DFT results

formula, space group, theory, result
AgAu4, "Immm, #71", r2SCAN, interband ε2 (0.5 eV) 60; interband ε2 (0.75 eV) 14; interband ε2 (1 eV) 6.1; interband ε2 (1.25 eV) 3.1; interband ε2 (1.5 eV) 1.8; interband ε2 (2 eV) 0.89
MnNiP2Sc, "I-4m2, #119", r2SCAN, interband ε2 (3 eV) 14; interband ε2 (5 eV) 8.3
Ca2Ir, "C2/m, #12", r2SCAN, interband ε2 (0.5 eV) 27; interband ε2 (0.75 eV) 33; interband ε2 (1 eV) 25; interband ε2 (1.25 eV) 16; interband ε2 (1.5 eV) 17; interband ε2 (2 eV) 13
BiInSn2, "P4/mmm, #123", r²SCAN+rVV10, interband ε2 (0.5 eV) 139; interband ε2 (0.75 eV) 52; interband ε2 (1 eV) 54; interband ε2 (1.25 eV) 55; interband ε2 (1.5 eV) 42; interband ε2 (2 eV) 24
AuHf2Zn6, "P-3m1, #164", r2SCAN, interband ε2 (0.5 eV) 81; interband ε2 (0.75 eV) 62; interband ε2 (1 eV) 37; interband ε2 (1.25 eV) 32; interband ε2 (1.5 eV) 24; interband ε2 (2 eV) 17
Rh3Ru3Ta2, "Pmmm, #47", r2SCAN, interband ε2 (0.5 eV) 78; interband ε2 (0.75 eV) 43; interband ε2 (1 eV) 35; interband ε2 (1.25 eV) 34; interband ε2 (1.5 eV) 30; interband ε2 (2 eV) 29
La3SiN, P4/mbm, r²SCAN+rVV10, interband ε2 (0.5 eV) 23; interband ε2 (0.75 eV) 22; interband ε2 (1 eV) 17; interband ε2 (1.25 eV) 17; interband ε2 (1.5 eV) 17; interband ε2 (2 eV) 13
PS2Te3Y6, "C2/m, #12", r²SCAN+rVV10, interband ε2 (0.5 eV) 46; interband ε2 (0.75 eV) 43; interband ε2 (1 eV) 12; interband ε2 (1.25 eV) 5.6; interband ε2 (1.5 eV) 5.4; interband ε2 (2 eV) 13